KTlFeBr5 (space group C2/c) was studied in r²SCAN+U+rVV10 shifted to the HSE06 gap, where its RI at 589 nm (19° from the c axis) equals 2.04, its n(589 nm) at 13° from the a axis equals 2.14 and its refractive index at 589 nm for light polarized along b equals 2.22.